HSE06 ΔSCF on r2SCAN+rVV10 geometries gives a C atom (in C2H6N; bonded to 3 H and N; one of 2 alike) of reacted HfCp(NMe2)3 (split into C9H17HfN2 (on Ge) and C2H6N (on Si)) on Si₀.₅Ge₀.₅(100)-p(2×2) (clean, asymmetric-dimer model) (coverage = 0.82/nm2) (remark: its lab check passed, but had no case like this; one random arrangement of the alloy; other products may be lower) a core-level C 1s binding energy (from the vacuum level of the adsorbate-free surface, calibrated to one measured line) of 290.22 eV. PBEsol ΔSCF on r2SCAN+rVV10 geometries gives a C atom (bonded to 3 H and C, and to Ru of the surface) of intact adsorbed W(NtBu)2(NMe2)2 on bare (0001)-oriented ruthenium surface (coverage = 0.63/nm2) (remark: its lab check passed, but had no case like this; partly dissociated, with a bond stretched by over 18%; at best metastable, as a reacted form is lower) a core-level C 1s binding energy (from the Fermi level, calibrated to one measured line) of 284.32 eV. RPBE ΔSCF on r2SCAN+rVV10 geometries gives a C atom (bonded to 3 H and C; one of 3 alike) of intact adsorbed (3-aminopropyl)triethoxysilane on bare (111)-oriented copper surface (coverage = 0.67/nm2) (remark: its lab check passed, but had no case like this) a core-level C 1s binding energy (from the Fermi level, calibrated to one measured line) of 284.74 eV. PBEsol ΔSCF on r2SCAN+rVV10 geometries gives a C atom (in C6MoO5; bonded to O and Mo; one of 5 alike) of reacted Mo(CO)6 (split into C6MoO5 (on Al) and O (on Al)) on bare (111)-oriented aluminum surface (coverage = 0.91/nm2) (remark: its lab check passed, but had no case like this; other products may be lower) a core-level C 1s binding energy (from the Fermi level, calibrated to one measured line) of 286.16 eV. r2SCAN ΔSCF on r2SCAN+rVV10 geometries gives a C atom (in C7H11NZr; bonded to H, 2 C and Zr; one of 5 alike) of the adsorbed product of the step O-H* + O-Zr(C5H5)(NMe2)2* → (O)2Zr(C5H5)(NMe2)* + HNMe2 (earlier: ZrCp(NMe2)3 binds at O-H and loses NMe2 as HNMe2) on hydroxyl-terminated α-Al₂O₃(0001) at a bridging OH coverage of 15.3 nm⁻² (coverage = 0.73/nm2) (remark: its lab check passed, but had no case like this; the product may have lower forms) a core-level C 1s binding energy (from the vacuum level of the adsorbate-free surface, calibrated to one measured line) of 288.46 eV. PBEsol ΔSCF on r2SCAN+rVV10 geometries gives a C atom (bonded to 2 H, C and Si) of intact adsorbed Si(nPr)(OMe)3 on bare (100) face of TiN (coverage = 0.56/nm2) (remark: its lab check passed, but had no case like this; the hole is probably overscreened in this small cell) a core-level C 1s binding energy (from the Fermi level, calibrated to one measured line) of 285.34 eV. HSE06 ΔSCF on r2SCAN+rVV10 geometries predicts that a C atom (in CF2; bonded to 2 F, and to C and Si of the surface) of reacted CF2 (turned into C2H3F2 (with CH3 from the slab, on Si)) on Si(111), with one CH3 on each top Si atom (coverage 0.87 per nm²) (remark: other products may be lower) has a core-level C 1s binding energy (from the vacuum level of the adsorbate-free surface, calibrated to one measured line) of 292.65 eV. HSE06 ΔSCF on r2SCAN+rVV10 geometries gives a C atom (in C5H7O2; bonded to O and 2 C; one of 2 alike) of reacted acetylacetone (enol) (split into C5H7O2 (on Ti) and H (on O)) on bare (110)-oriented surface of rutile-structured TiO₂ (coverage = 0.87/nm2) (remark: other products may be lower) a core-level C 1s binding energy (from the vacuum level of the adsorbate-free surface, calibrated to one measured line) of 293.11 eV. PBEsol ΔSCF on r2SCAN+rVV10 geometries predicts that a C atom (in C9H17N2Zr; bonded to 3 H and N; 1.7 Å above the adsorbate-free surface's top heavy atom; one of 3 alike) of the adsorbed product of the step ZrCp(NMe2)3 → Zr(C5H5)(NMe2)2* + NMe2* on bare (-111) surface of monoclinic HfO₂ (coverage = 0.76/nm2) (remark: its lab check passed, but had no case like this; the product may have lower forms) has a core-level C 1s binding energy (from the vacuum level of the adsorbate-free surface, calibrated to one measured line) of 290.64 eV. RPBE ΔSCF on r2SCAN+rVV10 geometries gives a C atom (bonded to H and 2 C, and to Pd of the surface) of intact adsorbed Ru(EtCp)2 on bare (111)-oriented palladium surface (coverage = 0.95/nm2) (remark: its lab check passed, but had no case like this; partly dissociated, with a bond stretched by over 18%) a core-level C 1s binding energy (from the Fermi level, calibrated to one measured line) of 283.88 eV. r2SCAN ΔSCF on r2SCAN+rVV10 geometries predicts that a C atom (in C3H8AlO2; bonded to 3 H and C; one of 2 alike) of the adsorbed product of the step O-AlMe(OiPr)* + H2O → O-Al(OH)(OiPr)* + CH4 (earlier: AlMe2(OiPr) monomer binds at O-H and loses Me as CH4) on hydroxylated hexagonal La₂O₃(0001) surface at a coverage of 10.0 OH nm⁻² (coverage = 0.83/nm2) (remark: its lab check passed, but had no case like this; one of several forms of this termination; the surface is metastable, as it has a lower form; the product may have lower forms; a little less sure, as it converged slowly) has a core-level C 1s binding energy (from the vacuum level of the adsorbate-free surface, calibrated to one measured line) of 288.78 eV. HSE06 ΔSCF on r2SCAN+rVV10 geometries gives a C atom (in C8H20N2OTa; bonded to N and 3 C) of the adsorbed product of the step O-Ta(NtBu)(NEt2)2* + H2O → O-Ta(NtBu)(NEt2)(OH)* + HNEt2 (earlier: Ta(NtBu)(NEt2)3 binds at O-H and loses NEt2 as HNEt2) on amorphous InGaZnO4 with 6.9 OH per nm² (coverage 0.86 per nm²) (remark: its lab check passed, but had no case like this; one small patch, and a learned potential made the glass; the surface is metastable, as it has a lower form; the product may have lower forms) a core-level C 1s binding energy (from the vacuum level of the adsorbate-free surface, calibrated to one measured line) of 290.12 eV. r2SCAN ΔSCF on r2SCAN+rVV10 geometries predicts that a C atom (bonded to 3 H and C; one of 3 alike) of intact adsorbed NEt3 on bare (0001)-oriented cobalt surface (coverage = 1.19/nm2) (remark: its lab check passed, but had no case like this; the hole is probably overscreened in this small cell) has a core-level C 1s binding energy (from the Fermi level, calibrated to one measured line) of 284.73 eV. PBEsol ΔSCF on r2SCAN+rVV10 geometries predicts that a C atom (bonded to H, 2 C and Ru; one of 4 alike) of intact adsorbed Ru(EtCp)2 on bare (111)-oriented rhodium surface (coverage = 1.01/nm2) (remark: its lab check passed, but had no case like this; partly dissociated, with a bond stretched by over 18%) has a core-level C 1s binding energy (from the Fermi level, calibrated to one measured line) of 284.70 eV. HSE06 ΔSCF on r2SCAN+rVV10 geometries predicts that a C atom (in C10H24N3W; bonded to 3 H and C; one of 6 alike) of reacted W(NtBu)2(NMe2)2 (split into C10H24N3W (on Al and N) and C2H6N (on Al)) on bare (10-10) face of AlN (coverage = 0.59/nm2) (remark: its lab check passed, but had no case like this; other products may be lower) has a core-level C 1s binding energy (from the vacuum level of the adsorbate-free surface, calibrated to one measured line) of 289.99 eV. PBEsol ΔSCF on r2SCAN+rVV10 geometries predicts that a C atom (bonded to 2 H and 2 C) of intact adsorbed EtCOOH on bare monoclinic ZrO2(-111) (coverage 0.75 per nm²) (remark: its lab check passed, but had no case like this; at best metastable, as a reacted form is lower; a bond of the surface opens) has a core-level C 1s binding energy (from the vacuum level of the adsorbate-free surface, calibrated to one measured line) of 289.97 eV. HSE06 ΔSCF on r2SCAN+rVV10 geometries predicts that a C atom (in C4H10Al; bonded to 3 H and C; one of 2 alike) of reacted AlEt3 (split into C4H10AlF (with F from the slab, on F) and C2H5 (on Si)) on (0001) face of beta-Si₃N₄ with surface densities of 6.0 nm⁻² F and 6.0 nm⁻² NH (coverage = 0.67/nm2) (remark: its lab check passed, but had no case like this; other products may be lower) has a core-level C 1s binding energy (from the vacuum level of the adsorbate-free surface, calibrated to one measured line) of 289.84 eV. PBEsol ΔSCF on r2SCAN+rVV10 geometries gives a C atom (in C6O5W; bonded to O and W; one of 4 alike) of reacted W(CO)6 (split into C6O5W (on Ga and N) and O (on Ga)) on bare (10-10) face of GaN (coverage = 1.01/nm2) (remark: its lab check passed, but had no case like this; other products may be lower; less sure, as electrons probably drifted into a level that the hole pulls down) a core-level C 1s binding energy (from the vacuum level of the adsorbate-free surface, calibrated to one measured line) of 291.83 eV. RPBE ΔSCF on r2SCAN+rVV10 geometries predicts that a C atom (in C4H11NSi; bonded to 2 H and C, and to 3 Mo of the surface) of reacted SiH3(NEt2) (split into C4H11NSi (on Mo) and 2 × H (on Mo)) on bare (110)-oriented molybdenum surface (coverage = 0.89/nm2) (remark: its lab check passed, but had no case like this; other products may be lower) has a core-level C 1s binding energy (from the Fermi level, calibrated to one measured line) of 284.54 eV. r2SCAN ΔSCF on r2SCAN+rVV10 geometries predicts that a C atom (bonded to O and 2 C) of intact adsorbed hexafluoroacetylacetone (enol) on bare (110) face of In₀.₅Ga₀.₅As (coverage = 0.69/nm2) (remark: its lab check passed, but had no case like this; the alloy is an ordered stand-in; less sure, as electrons probably drifted into a level that the hole pulls down) has a core-level C 1s binding energy (from the vacuum level of the adsorbate-free surface, calibrated to one measured line) of 291.00 eV. HSE06 ΔSCF on r2SCAN+rVV10 geometries gives a C atom (in C5HF6O2; bonded to O and 2 C; one of 2 alike) of reacted hexafluoroacetylacetone (enol) (split into C5HF6O2 (on Zn) and H (on O)) on fluorinated wurtzite ZnO(10-10) slab, 11.9 F per nm² (coverage = 0.75/nm2) (remark: its lab check passed, but had no case like this; the surface is metastable, as it has a lower form; other products may be lower; less sure, as electrons probably drifted into a level that the hole pulls down) a core-level C 1s binding energy (from the vacuum level of the adsorbate-free surface, calibrated to one measured line) of 294.09 eV. r2SCAN ΔSCF on r2SCAN+rVV10 geometries gives a C atom (bonded to 3 H and C; 3.8 Å above the adsorbate-free surface's top heavy atom; one of 2 alike) of intact adsorbed SiH2(NEt2)2 on bare, unpassivated NiSi(010) (space group No. 62, Pnma setting, b shortest) (coverage = 0.44/nm2) (remark: its lab check passed, but had no case like this; the thin slab distorts; the surface is metastable, as it has a lower form) a core-level C 1s binding energy (from the Fermi level, calibrated to one measured line) of 284.82 eV. r2SCAN ΔSCF on r2SCAN+rVV10 geometries gives a C atom (bonded to 3 H and Ga; one of 3 alike) of intact adsorbed GaMe3 on hydroxylated MgO(111) surface with 13.1 bridging OH groups per nm² (coverage = 1.09/nm2) (remark: its lab check passed, but had no case like this) a core-level C 1s binding energy (from the vacuum level of the adsorbate-free surface, calibrated to one measured line) of 286.85 eV. RPBE ΔSCF on r2SCAN+rVV10 geometries gives a C atom (in C5HF4O2; bonded to 2 C and O, and to Ti of the surface) of reacted hexafluoroacetylacetone (enol) (split into C5HF4O2 (on Ti), 2 × F (on Ti) and H (on Ti)) on bare Ti(0001) (coverage 0.84 per nm²) (remark: its lab check passed, but had no case like this; other products may be lower) a core-level C 1s binding energy (from the Fermi level, calibrated to one measured line) of 286.33 eV. HSE06 ΔSCF on r2SCAN+rVV10 geometries gives a C atom (in a molecule with no bond to the surface; bonded to 3 H and C) of intact adsorbed HNEtMe on hydroxylated α-cristobalite SiO₂(101) (single silanols, 4.9 OH/nm²) (coverage = 0.61/nm2) (remark: its lab check passed, but had no case like this; at best metastable, as a reacted form is lower) a core-level C 1s binding energy (from the vacuum level of the adsorbate-free surface, calibrated to one measured line) of 290.35 eV. HSE06 ΔSCF on r2SCAN+rVV10 geometries gives a C atom (bonded to H and 2 C, and to Si of the surface) of intact adsorbed acetylacetone (enol) on bare 4H-SiC(11-20) (coverage 0.93 per nm²) (remark: at best metastable, as a reacted form is lower) a core-level C 1s binding energy (from the vacuum level of the adsorbate-free surface, calibrated to one measured line) of 289.09 eV and a core-level C 1s binding-energy shift (relative to the substrate's own line) of 1.19 eV. HSE06 ΔSCF on r2SCAN+rVV10 geometries predicts that a C atom (bonded to 3 H and C; one of 4 alike) of intact adsorbed Si(OEt)4 on bare Ge(100) slab with p(2×2) dimer buckling (coverage = 0.78/nm2) (remark: its lab check passed, but had no case like this) has a core-level C 1s binding energy (from the vacuum level of the adsorbate-free surface, calibrated to one measured line) of 289.93 eV. r2SCAN ΔSCF on r2SCAN+rVV10 geometries predicts that a C atom (in CH3; bonded to 3 H, and to Au of the surface) of the adsorbed product of the step AlMe3 → AlMe2* + Me* on bare (111)-oriented gold surface (coverage = 0.86/nm2) (remark: its lab check passed, but had no case like this; the real surface's full reconstruction is left out; the product may have lower forms) has a core-level C 1s binding energy (from the Fermi level, calibrated to one measured line) of 282.78 eV. r2SCAN ΔSCF on r2SCAN+rVV10 geometries predicts that a surface C atom (bonded to 3 C, and to Hf of the adsorbate; 0.1 Å above the adsorbate-free surface's top heavy atom) beside the adsorbed product of the step C-H* + HfCl4 → C-HfCl3* + HCl on fully hydrogen-passivated diamond(111) surface, one H on every top C (coverage = 1.14/nm2) (remark: its lab check passed, but had no case like this; the product may have lower forms) has a core-level C 1s binding energy (from the vacuum level of the adsorbate-free surface, calibrated to one measured line) of 287.39 eV, a core-level C 1s binding-energy shift (relative to the substrate's own line) of -0.81 eV, an initial-state part of the C 1s shift (relative to the substrate's own line) of -0.55 eV and a final-state (screening) part of the C 1s shift (relative to the substrate's own line) of -0.26 eV. PBEsol ΔSCF on r2SCAN+rVV10 geometries gives a C atom (in C5H4; bonded to H and 2 C, and to Ir of the surface; C-C 1.48 to 1.49 Å, C-surface Ir 2.08 Å; one of 2 alike) of the adsorbed product of the step C5H5* → C5H4* + H* (earlier: Cp is adsorbed alone) on bare (111)-oriented iridium surface (coverage = 0.98/nm2) (remark: its lab check passed, but had no case like this; the product may have lower forms) a core-level C 1s binding energy (from the Fermi level, calibrated to one measured line) of 283.99 eV. PBEsol ΔSCF on r2SCAN+rVV10 geometries predicts that a C atom (bonded to 3 H and Ga) of intact adsorbed GaMe3 on bare (110)-oriented tungsten surface (coverage = 0.88/nm2) (remark: its lab check passed, but had no case like this; at best metastable, as a reacted form is lower) has a core-level C 1s binding energy (from the Fermi level, calibrated to one measured line) of 283.42 eV.